Simulation summary

SrCa6Ag2 (C2/m) was studied in r2SCAN, where its average Bader volume per Sr atom equals 32.7 Å³, its average Bader volume per Ca atom equals 27.7 Å³ and its average Bader volume per Ag atom equals 63.0 Å³.
NaCuCd2F8 (Cmmm) was studied in r2SCAN, where its spacing between the uppermost valence band and the next one of like spin equals 0.00 eV.
Within r2SCAN, Ba2Pd2Ga (Immm) is found to have a density of electronic states at εF of 0.61 per eV per atom.
TaNb2AlB8 (P6/mmm) was studied in r2SCAN, where its magnitude of the Nb quadrupole coupling constant equals 30.8 MHz, its highest-frequency Nb NQR line equals 5.14 MHz, its principal EFG component Vzz at the Al site equals 0.78 ×10²¹ V/m², its aluminum electric field gradient (EFG) asymmetry parameter equals 0.00, its magnitude of the Al quadrupole coupling constant equals 2.78 MHz and its highest-frequency Al NQR line equals 0.833 MHz.